First-principles data

With DFT (PBEsol), we obtain for rhombohedral Sb (R-3m) (at 2 GPa) a calculated electronic band gap of 0.00 eV. In the lab, Sb (amorphous) at ambient pressure shows a band gap of 0.1 eV.
With r2SCAN meta-GGA, we obtain for Sn4S5SeTe2 (Cm) (+1.5% biaxial strain in the (010) plane) a calculated electronic band gap of 0.00 eV.
With GW (G₀W₀@PBE), we obtain for Sc2AlN3 (P-3m1) (+0.8% uniaxial strain along [0001]) a calculated electronic band gap of 1.37 eV.
Calculations on a two-dimensional (2D) nanosheet of Se2V (+1% biaxial strain in its plane) with HSE06 hybrid DFT (remark: not the ground state) yield a calculated electronic band gap of 0.00 eV.
Calculations on ordered Sn0.2Si0.8C (P3m1) (+1% uniaxial strain along [1-100]) with HSE06@PBE yield a calculated electronic band gap of 1.77 eV.
Calculations on wurtzite AlN with MS2 yield a calculated electronic band gap of 4.56 eV. Measurements on AlN (P63mc) find a band gap of 5.9 eV (wurtzite, 300 K).
With GW (G₀W₀@PBE), we obtain for Al2CS (P3m1) a calculated electronic band gap of 2.52 eV.
Calculations on GaH4Na (P4_2/nmc) with DFT (PBEsol) yield a calculated electronic band gap of 3.56 eV.